DFT results

[transition-state theory on r2SCAN+rVV10 (no better than guessing on published processes)] clean Co(0001) vs. amorphous SiO2 with 4.1 OH/nm², initial uptake of MoCl5 after the inhibitor acetylacetone (enol) (100 Pa; a full layer wherever it stays), precursor pressure of 10 Pa (remark: this method missed its lab check on sticking probabilities; first steps on ideal surfaces, not a film's selectivity; one patch of a glass that a learned potential made; the slab has a lower form; this approach missed its lab check on selectivity; uptake on Co(0001) is rough; uptake on SiO2 may be too low): log10 of the ratio of the uptake rate on Co(0001) to that on SiO2 at 250 °C = 1.0